Simulation summary

Task: estimate the r²SCAN+SOC result for MgAl2TiO6 [R3].
Answer: r2SCAN gap with the coupling 3.89 eV

Q: What does r²SCAN+SOC give for NaAlSeS [I2_12_12_1]?
A: The r2SCAN gap with the coupling is 3.77 eV.

Task: estimate the r²SCAN+SOC result for ordered BaTe0.5Se0.5 [Pmmn].
Answer: r2SCAN gap with the coupling 1.81 eV

Q: What does r²SCAN+SOC give for CZTS [P-42c]?
A: The r2SCAN gap with the coupling is 0.45 eV.

Task: estimate the r²SCAN+SOC result for AgIn2S3Cl [R-3m].
Answer: r2SCAN gap with the coupling 1.36 eV

Q: What does r²SCAN+SOC give for Ca2CdUS6 [R3]?
A: The r2SCAN gap with the coupling is 1.11 eV.

Q: What does r²SCAN+SOC give for Rb2TlAlSb2 [Ibam]?
A: The r2SCAN gap with the coupling is 0.19 eV.

Q: What does r²SCAN+SOC give for La2ZnPtO6 [R-3]?
A: The r2SCAN gap with the coupling is 2.19 eV.